DFT results

the reaction CH3CH* → CH3* + CH* on Ru(0001) was studied in r2SCAN+rVV10//rev-vdW-DF2 (remark: the same calculation in rev-vdW-DF2 missed its lab check), where its activation barrier from the adsorbed reactant equals 0.93 eV.
Within r2SCAN+rVV10//rev-vdW-DF2, the reaction COOH* → CO* + OH* on Rh(211) (remark: the same calculation in rev-vdW-DF2 missed its lab check; the slab's lower magnetic state isn't used) is found to have an activation barrier from the adsorbed reactant of 0.56 eV.
splitting of BHOH* into co-products BH* and OH* on the (110) face of molybdenum was studied in rev-vdW-DF2 (remark: this method missed its lab check), where its activation barrier from the adsorbed reactant equals 0.97 eV.